* Sc<sub>6</sub>Co<sub>2</sub>Al (Immm, No. 71): r2SCAN (remark: the magnetic order is undecided) magnetic moment 0.0 μB per atom
* Ti7SiO16 (Pc): r2SCAN formation energy -3.2 eV per atom
* SrAg2In2 (Pnma), (111) surface: r2SCAN surface energy 0.8 J/m²
* β-NaFeO2-type zinc germanium dinitride, (010) face: the study of adsorption in HSE06+D4 (starting from r²SCAN+rVV10's structures) adsorption energy of O by HSE06+D4 2.27 eV, adsorption energy of S by HSE06+D4 -0.49 eV, adsorption energy of O less that of S by HSE06+D4 2.75 eV
* Mg<sub>2</sub>CdS<sub>3</sub> (Cmc2<sub>1</sub>, No. 36): r2SCAN density 3.02 g/cm³, energy above competing phases 15 meV/atom, cohesive energy 3.60 eV/atom
* α-NaFeO2-type SrHfN<sub>2</sub>, N vacancy defect: the study of a defect (r²SCAN, against HSE06's band edges) defect's formation energy in mid-gap, under the growth that favours it -0.95 eV
* Er<sub>5</sub>NiPb<sub>3</sub> (P6<sub>3</sub>/mcm, No. 193): r2SCAN shear modulus 38 GPa, Young's modulus 95 GPa
* antifluorite lithia, (111) face: r²SCAN+rVV10 semilocal ionisation energy 4.13 eV, semilocal electron affinity -1.57 eV
* Sr<sub>3</sub>Ga<sub>4</sub>O<sub>9</sub> (P-1, No. 2), (100) face: r²SCAN+rVV10 semilocal electron affinity 2.01 eV, semilocal ionisation energy 5.57 eV
* Sr<sub>3</sub>HgGa<sub>8</sub>(SeO<sub>3</sub>)<sub>16</sub> (P1, No. 1): HSE06 magnetic moment 0.0 μB per atom
* Ag<sub>3</sub>InCl<sub>8</sub> (C2/m, No. 12): r²SCAN+rVV10 (remark: the magnetic order is undecided) magnetic moment 0.2 μB per atom
* Er<sub>4</sub>Cu<sub>5</sub>P<sub>7</sub> (I-42m, No. 121), (114) face: r2SCAN surface energy 1.1 J/m²